Calculated properties

face-centered cubic Cu, at 9 GPa | ADP (force field) | relative enthalpy ΔH (vs. HCP): -5.720 meV per atom